First-principles data

amorphous SiO2 with a surface F coverage of 4.1 nm⁻², etch step (*O)2SiF2 + CF4(g) → (*O)SiF3 + *OCF3 (CF4 breaking the Si-O back bond), at the silicon atom that originally has 1.56 and 1.58 Å Si-F bonds and 1.60 and 1.61 Å Si-O bonds, losing the 1.61 Å bond, 1.45 nm² per cell / r2SCAN+rVV10 (remark: one patch of a glass that a learned potential made; one site of one small amorphous model; the surface is metastable, as it has a lower form; charges from the smooth valence density) / Bader charge of the reacting O atom at the transition state: -1.55 e / Bader charge of the reacting Si atom at the transition state: 3.29 e / Bader charge of the reacting C atom at the transition state: 2.59 e / Bader charge of the reacting F atom at the transition state: -0.81 e
amorphous HfO2 with 6.7 OH per nm², reaction O-[C3H9Si]* + HfCp2Cl2 → O-Hf(C5H5)2Cl* + [C3H9Si]Cl (HfCp2Cl2 = dichlorobis(cyclopentadienyl)hafnium) at a full inhibitor layer of (dimethylamino)trimethylsilane (bound by SiMe3(NMe2) + H* → SiC3H9* + C2H7N; 2.5 per nm²), 1.19 nm² cell / r2SCAN+rVV10 (remark: an unconfirmed saddle; one patch of a glass that a learned potential made) / Bader charge of the reacting O atom at the transition state: -1.42 e / Bader charge of the reacting Si atom at the transition state: 3.02 e / Bader charge of the reacting Hf atom at the transition state: 2.28 e / Bader charge of the reacting Cl atom at the transition state: -0.70 e
non-crystalline TiO2 with 4.1 OH groups per square nanometre and Ru(EtCp) grafted onto O by reaction of 1,1′-diethylruthenocene with a surface O-H group (EtCpH eliminated), reaction Ru(EtCp)* + H2 → RuH(EtCp)* + H* (with that H on an atom that held the fragment), 1.46 nm² surface unit cell / r2SCAN+rVV10 (remark: one patch of a glass that a learned potential made) / Bader charge of the reacting O atom at the transition state: -1.00 e / Bader charge of the reacting Ru atom at the transition state: 0.69 e
amorphous Al2O3 with 7.2 OH per nm², reaction O-H* + MoO2Cl2 → O-MoO2Cl* + HCl at a full inhibitor layer of isopropanol (bound by iPrOH + OH* → C3H7O* + H2O; 3.6 per nm²), less one molecule per cell,, 1.11 nm² cell / r2SCAN+rVV10 (remark: one patch of a glass that a learned potential made; the slab has a lower form) / Bader charge of the reacting O atom at the transition state: -1.35 e / Bader charge of the reacting H atom at the transition state: 0.49 e / Bader charge of the reacting Mo atom at the transition state: 2.56 e / Bader charge of the reacting Cl atom at the transition state: -0.55 e
hydroxylated m-ZrO2(-111) with 4.5 bridging OH/nm², reaction O-H* + SiMe2(NMe2)2 → O-SiMe2(NMe2)* + HNMe2 (SiMe2(NMe2)2 = bis(dimethylamino)dimethylsilane), 1.33 nm² surface unit cell / r2SCAN+rVV10 / Bader charge of the reacting O atom at the transition state: -1.31 e / Bader charge of the reacting H atom at the transition state: 0.51 e / Bader charge of the reacting Si atom at the transition state: 3.02 e / Bader charge of the reacting N atom at the transition state: -1.38 e